formula, symmetry, system, functional, remark, result
amorphous InGaZnO4 (cooled at 270 K/ps), -, "Ga atom (bonded to 5 O; 3.33 Å from the defect) at an O vacancy holding one H (charge -1; as H on metal; the missing O was bonded to 2 In and 2 Ga; nearest metals Ga at 2.1 Å, In at 2.4 Å, Ga at 2.4 Å, In at 2.8 Å and In at 3.2 Å)", r2SCAN, "not checked against measurements; a learned potential made the glass; it may ionize in a larger cell; metals trap two of the electrons, and in HSE06 such forms are almost never as stable as charge +1; includes a lasting rearrangement of the glass; without the cell's charged background, about 0.2 eV higher per unit of positive charge; with the core hole its sign may differ", Ga 1s BE shift (initial state only) vs. mean Ga BE of the defect-free film -0.20 eV; initial-state Ga 1s core-level binding energy shift relative to the same atom in the defect-free structure -0.35 eV
*CCHCH(O)CHCHC + *O → *CCHCHC(O)CHC + *OH on Ru(10-15), -, -, harmonic transition-state theory on optB88-vdW//rev-vdW-DF2, the same calculation in rev-vdW-DF2 missed its lab check on barriers; a much lower path may exist, "lg(k_f/s⁻¹) at 200 °C, site-normalised, unit coverages -8.2; lg(k_f/s⁻¹) at 300 °C, site-normalised, unit coverages -4.4; lg(k_f/s⁻¹) at 400 °C, site-normalised, unit coverages -1.7; log10 k_b (s⁻¹ per site, unit coverages) at 300 °C -7.9"
amorphous SiO2 with 4.1×10¹⁴ OH/cm², -, "reaction [C6H5N]H* + MoO2Cl2 → [C6H5N]MoO2Cl* + HCl at a full inhibitor layer of aniline (bound by aniline + OH* → C6H6N* + H2O; 3.4 per nm²), in-plane cell area 1.45 nm², pressure of the gas 10 Pa", transition-state theory on ωB97M-V//r2SCAN+rVV10, not checked against measurements; one patch of a glass that a learned potential made; the slab has a lower form; with estimated vibrations, "log10 k_fwd (k_fwd in s⁻¹, adsorbed reactant) at 400 °C -0.6"
MoOI* → MoI* + O* on Mo(321), -, -, RPBE//rev-vdW-DF2, this method puts whole depositions too far uphill, Δ_rE for separately adsorbed species 0.01 eV
Ag substituting for Ni at the (110) twin boundary in MnP-type NiSi, -, one solute atom per 0.68 nm², PBEsol, not checked against measurements; the fracture surfaces are metastable, "effect of solute on work of separation, per solute atom, Rice-Wang (positive = cohesion-enhancing, negative = embrittling), ground-state solute site on either fracture surface -1.46 eV"
decomposition AlHF* → AlF* + H* over Al-terminated γ-TiAl(110), -, -, harmonic transition-state theory on RPBE//rev-vdW-DF2, no saddle was found on the path, "decadic logarithm of the forward rate coefficient in s⁻¹ at 200 °C 11.7; decadic logarithm of the forward rate coefficient in s⁻¹ at 300 °C 12.1; decadic logarithm of the forward rate coefficient in s⁻¹ at 400 °C 12.4; log10 k_b (s⁻¹ per site, unit coverages) at 300 °C 8.5"
"Si0.5Ge0.5(100), with OH on each dimer's Si and H on its Ge, on alternate sides of the row", -, "reaction BuSH → SBu* + H* (by S-H scission, opening one of the surface's Si-Ge bonds; BuSH = butanethiol), in-plane cell area 1.22 nm², pressure of the gas 10 Pa", transition-state theory on optB88-vdW//r2SCAN+rVV10, r2SCAN+rVV10 missed its lab check on sticking probabilities; one random arrangement of the alloy, "activation energy of the reaction from the adsorbed state, from the local Arrhenius slope at 250 °C 1.13 eV; log10 k_fwd (k_fwd in s⁻¹, adsorbed reactant) at 250 °C 1.3; log10 of the back-reaction rate constant in s⁻¹ at 250 °C 0.6; lg(r_f / s⁻¹) per site, reverse reaction excluded, T = 250 °C -5.3"
the gas-phase abstraction MoI4 + SiH3 → MoI3 + SiH3I, -, -, transition-state theory with Eckart tunneling on PW6B95-D3(BJ)//ωB97X-D3(BJ), "not checked against measurements; in ωB97M-V at 300 °C it's limited by collisions, so only an upper bound; overstated, as the saddle lies below the reactants", log₁₀[k_∞(100 °C)/(cm³ molec⁻¹ s⁻¹)] -9.4; log₁₀[k_∞(200 °C)/(cm³ molec⁻¹ s⁻¹)] -9.3; log₁₀[k_∞(300 °C)/(cm³ molec⁻¹ s⁻¹)] -9.3; log₁₀[k_∞(400 °C)/(cm³ molec⁻¹ s⁻¹)] -9.3
EtCpH* on Ir(111), -, EtCpH: 1-ethylcyclopentadiene, detailed balance with unit sticking on r2SCAN+rVV10//rev-vdW-DF2, the same calculation in rev-vdW-DF2 missed its lab check on binding energies, log10 of the desorption rate constant in s⁻¹ at 200 °C -12.1; log10 of the desorption rate constant in s⁻¹ at 300 °C -6.6; log10 of the desorption rate constant in s⁻¹ at 400 °C -2.8
organosilicate glass (SiCOH) with two methyl groups to three Si (modelled as Si27C18O45H54), -, "one Kr atom, at one cell's lowest site, centred 3.06 Å from the nearest atom of the undisturbed glass, closest contact Kr to H 3.27 Å", r2SCAN+rVV10, not checked against measurements; the glass is a bond-switching model, "insertion energy (from the gas phase, negative when bound) -0.26 eV; zero-point energy correction to the solution energy 0.01 eV"
clean (-111)-oriented monoclinic HfO2 surface, -, "reacted WF6 (split into F5W (on Hf and O) and F (on Hf)), adsorbate coverage of 0.76 per nm²", r2SCAN on r2SCAN+rVV10 geometries, other products may be lower, ΔVL on adsorption with respect to the adsorbate-free substrate 1.11 eV
gas-phase dissociative electron attachment e⁻ + nOctSH → CH3CH2CH2CH2CH2CH2CH2⁻ + CH2SH, -, parent molecule: 1-octanethiol, CCSD(T)//ωB97X-D3(BJ), not checked against measurements, 0 K thermochemical threshold energy 3.47 eV
amorphous Si3N4 with 4.3 NH2 and 4.3 NH per 100 Å² of surface, -, "reaction N-H* + HfCl4 → N-HfCl3* + HCl at a full inhibitor layer of benzoic acid (bound by PhCOOH + NH2* → C7H5O2* + NH3; 4.3 per nm²), in-plane cell area 1.16 nm², pressure of the gas 10 Pa", transition-state theory on r2SCAN+rVV10, "not checked against measurements; from a constrained structure, not a true saddle; its edge-sharing tetrahedra may be unusually reactive; one patch of a glass that a learned potential made; the final products' energy is unknown; the slab has a lower form; with estimated vibrations", "log10(net TOF / s⁻¹) at 150 °C, without competing reactions -33.8; log10(net TOF / s⁻¹) at 250 °C, without competing reactions -27.7; log10(net TOF / s⁻¹) at 350 °C, without competing reactions -23.5"
"InCl3-adsorbed hydroxylated m-ZrO2 (-111) surface, 4.5 bridging OH groups/nm²", -, "adsorbed as the whole molecule, 0.75 per square nanometre", rev-vdW-DF2//r2SCAN+rVV10, "not checked against measurements; counts from the monomer, though the vapour can be largely dimers; a bond of the surface opens", adsorption energy (negative if bound) -2.59 eV
the gas-phase dissociation BF2(NH2)⁺ → BF(NH2) + F⁺, -, -, ωB97M-V//ωB97X-D3(BJ), not checked against measurements, D(0 K) 13.84 eV
TiBr3, R-3, -, r2SCAN+rVV10//rev-vdW-DF2, not checked against measurements; has imaginary modes; open d shells are described poorly without a U, harmonic formation enthalpy at 298 K relative to solid Ti and gaseous Br2 at 1 bar -1.659 eV atom⁻¹
W(OH)F4* → WF4* + OH* on W(110), -, -, rev-vdW-DF2, this method puts whole depositions too far uphill, Δ_rE for separately adsorbed species -0.49 eV
an isolated pair of neutral Ge and Y atoms, -, "lowest electronic state found, head-on collision, by centre-of-mass energy", scalar-relativistic LDA, not checked against measurements, distance of closest approach at 1000 eV 0.613 Å; distance of closest approach at 3000 eV 0.432 Å
4H polytype of SiC (P6₃mc) with antimony substituted for 2.08% of its silicon atoms (1.0×10²¹ dopants per cm³), -, "periodic neutral impurity centers of 3m symmetry, hexagonal site with a first shell of 4 C, pristine r2SCAN lattice vectors, non-SOC calculation", HSE06 on r2SCAN geometries, "not checked against measurements; another form is close in energy, and other methods may prefer it", "carrier group velocity at the Fermi surface divided by that of the pristine host band, corrected for the array's zone folding 1.01; unfolded spectral weight at the Fermi wave vector k_F 99 %; Sb-derived fraction of the band at the Fermi level E_F 7.1 %; band weight on replaced host atom (undoped, at FS) 1.5 %"
arsenic triselenide (As2Se3), C2/m, "substitutional F impurity at the Se site (F_{Se}), 4i lattice site, nearest-neighbour shell of 3 As atoms, mean separation 2.64 Å", r2SCAN+rVV10 with HSE06 band edges, this method missed its lab check on levels, zero-phonon line for electron capture in charge state 0 0.81 eV; E_rel (e⁻ capture at q = 0) 0.57 eV; average vibrational quantum for electron capture by a centre of charge 0 13 meV; lower bound on the Huang–Rhys factor S for electron capture in charge state 0 44.9; classical ΔE_b for nonradiative electron capture at charge 0 0.03 eV
gas-phase ion-pair formation e⁻ + CF2=CFCH=CH2 → C2F3⁻ + C2H3⁺ + e⁻, -, "parent molecule: 1,1,2-trifluoro-1,3-butadiene", ωB97M-V//ωB97X-D3(BJ), not checked against measurements, 0 K thermochemical threshold energy 11.40 eV
Ni in place of one Al atom in the top plane of the Al/Ni-terminated NiAl(110) surface, -, -, BEEF-vdW on rescaled rev-vdW-DF2 geometries, the same calculation in rev-vdW-DF2 missed its lab check on pure metals, ΔE_subst with ferromagnetic Ni(s) as source and Al(s) as sink 1.39 eV; segregation energy E_seg with respect to the same type of site at a depth of 4.2 Å (negative if this site is favoured) 0.31 eV
otherwise H-covered 4H-SiC(000-1) with bilayer steps, -, "reaction SiHCl3(g) → SiHCl2* + Cl* (dissociative adsorption) at two neighbouring atoms of a step's edge (bare Si and bare Si), 2.62 nm² cell", r2SCAN+rVV10, not checked against measurements; a structure isn't fully relaxed; its electronic state is in doubt, E_ads of the unreacted molecule (negative = bound) -0.39 eV; E_rxn (product vs. separated reactants) -3.12 eV
O vacancy near the amorphous Al2O3/amorphous SiO2 interface, -, "z = 3.0 Å into a-SiO2 (z = 0 at interface 2), bonding neighbors: 2 Si", TASK, one site in one model; shallow levels aren't counted, most stable defect charge state with the Fermi energy at the amorphous Al2O3 valence-band edge 2 e; charge state of lowest formation energy at the conduction band minimum of amorphous Al2O3 0.00 e
gaseous InBr3(PMe3), -, name: tribromo(trimethylphosphine)indium, binary-encounter-Bethe (BEB) theory on Hartree-Fock orbitals with an ωB97M-V threshold, not checked against measurements, "electron-impact ionization rate constant (Maxwellian EEDF, T_e = 2 eV) 7.9e-16 m³/s; electron-impact ionization rate constant (Maxwellian EEDF, T_e = 3 eV) 6.4e-15 m³/s; electron-impact ionization rate constant (Maxwellian EEDF, T_e = 5 eV) 4.1e-14 m³/s; electron-impact ionization rate constant (Maxwellian EEDF, T_e = 10 eV) 2e-13 m³/s"
gas-phase reaction Ni(CO)3 → Ni(CO)2 + CO, -, -, a collision-limit estimate on r2SCAN-D4//PBE0-D3(BJ), not checked against measurements, upper limit of log10 k∞ (k∞ in s⁻¹) at 200 °C -0.6; upper limit of log10 k∞ (k∞ in s⁻¹) at 300 °C 2.7; upper limit of log10 k∞ (k∞ in s⁻¹) at 400 °C 4.9
the gas-phase dissociation SH(NEtMe) → S(NEtMe) + H, -, -, ωB97M-V//ωB97X-D3(BJ), not checked against measurements, 0 K bond dissociation energy 2.91 eV
α-alumina, R-3c, "interstitial H next to an O self-interstitial (H_{i}–O_{i}), in the q = -1 charge state", r2SCAN, such values missed their lab check, initial-state O 1s core-level binding energy shift relative to the pristine crystal for an atom 0.8 Å from the defect center -0.39 eV; initial-state O 1s core-level binding energy shift relative to the pristine crystal for an atom 1.4 Å from the defect center -1.98 eV; initial-state O 1s core-level binding energy shift relative to the pristine crystal for an atom 2.4 Å from the defect center -0.30 eV; initial-state O 1s core-level binding energy shift relative to the pristine crystal for an atom 2.5 Å from the defect center -0.50 eV; initial-state O 1s core-level binding energy shift relative to the pristine crystal for an atom 2.9 Å from the defect center -1.17 eV; initial-state O 1s core-level binding energy shift relative to the pristine crystal for an atom 3.0 Å from the defect center -0.31 eV
gas-phase formation of Rh(HCOO)(CO)4 and H2 from RhH(CO)4 and HCOOH by protonolysis, -, -, PBE0-D3(BJ)//ωB97X-D3(BJ), the same calculation in ωB97M-V missed its lab check on transition metals' reaction enthalpies, Δ_rH(298 K) 61.6 kJ/mol
substitutional Cl on the O site in amorphous In-Ga-O (In:Ga = 3:1), -, "O site, d(Ga–O) = 1.84, 1.88 Å and d(In–O) = 2.18 Å in the defect-free cell", HSE06 (relaxed in HSE06), "a learned potential made the glass; not checked against measurements; one site in one model; the ion has left its site, so it's more like an interstitial near a neutral vacancy", transition level (-/+) below E_c -0.70 eV
gas-phase reaction In(NMe2)2(OiPr) → In(NMe2)(OiPr) + NMe2, -, -, a collision-limit estimate on r2SCAN-D4//PBE0-D3(BJ), not checked against measurements, upper limit of log10 k∞ (k∞ in s⁻¹) at 200 °C 0.1; upper limit of log10 k∞ (k∞ in s⁻¹) at 300 °C 3.6; upper limit of log10 k∞ (k∞ in s⁻¹) at 400 °C 6.0
"ZrO2:(Y,Ta) in the polar Pca2₁ phase, on 6.25% and 6.25% of cation sites respectively", -, "(001) film, equibiaxial strain -2%, one SQS realization, cell contents Zr28Y2Ta2O64", r2SCAN+rVV10, not checked against measurements, a-axis lattice constant 5.168 Å; cell length b 4.967 Å; c lattice parameter 5.161 Å